- SnCaAg2Cl6 (R3, rhombohedral): r2SCAN (remark: without LO-TO splitting) top zone-centre optical mode 230 cm^-1
- AlGaP2 (P2/m, monoclinic): PBEsol (remark: without LO-TO splitting) top zone-centre optical mode 464 cm^-1